DFT results

- TiF2* → TiF* + F* on C-precovered, Al-terminated Al3Ti(110) (10.7 C/nm²), cell cross-section 1.4 nm^2: r2SCAN+rVV10//rev-vdW-DF2 (remark: the same calculation in rev-vdW-DF2 missed its lab check on clean surfaces' barriers; the layer has a lower arrangement that the search missed; the saddle has no imaginary mode on a rigid slab; the surface itself rearranges; counts from the reactant's rearranged layer; the top may be too high, as its layer is in a higher form than the reactant's; may include a further rebuilding of the surface; the saddle is mainly another motion than the bond's breaking) difference in gas-referenced transition-state energy between the covered and clean surfaces (covered − clean) -2.85 eV
- the reaction Ti(CH3)2Cp2* + H* → Ti(CH3)Cp2* + CH4* on Si-terminated C54-TiSi2(111) precovered with 13.2 H per nm², 1.82 nm² cell: r2SCAN+rVV10//rev-vdW-DF2 (remark: the same calculation in rev-vdW-DF2 missed its lab check on clean surfaces' barriers; the layer has a lower arrangement that the search missed; the surface itself rearranges; the search may have missed a lower arrangement of the layer; may include a further rebuilding of the surface; only an estimate, as no saddle converged; the clean surface's cell may differ in width) difference in gas-referenced transition-state energy between the covered and clean surfaces (covered − clean) 0.26 eV
- conversion of surface-bound CH3OH to surface-bound CH3O and one H adatom on Ir(111) with acac preadsorbed at an areal density of 1.9 nm⁻², 1.61 nm² cell, acac: acetylacetonate: r2SCAN+rVV10//rev-vdW-DF2 (remark: the same calculation in rev-vdW-DF2 missed its lab check on clean surfaces' barriers; the barrier may be too high, as the path starts above the reactants' lowest state; the clean surface's cell may differ in width) difference in gas-referenced transition-state energy between the covered and clean surfaces (covered − clean) -0.02 eV
- CH3CH(CH3)OH* dissociation to CH3CH(CH2)OH* + H* on (CH3)3CN/Mo(110) with 2.9 (CH3)3CN species/nm², cell cross-section 1.75 nm^2: optB88-vdW//rev-vdW-DF2 (remark: the same calculation in rev-vdW-DF2 missed its lab check on clean surfaces' barriers; the clean surface's cell may differ in width) difference in gas-referenced transition-state energy between the covered and clean surfaces (covered − clean) 0.58 eV